Computed values

SrMoSe₃ [Pm3̄m] by r²SCAN -> crystallographic density D_x 5.572 g cm⁻³, mean nearest-neighbour (NN) spacing 2.709 Å, lattice constant a 5.004 Å, ⟨d_NN⟩ (Se site, 2-fold coordination) 2.502 Å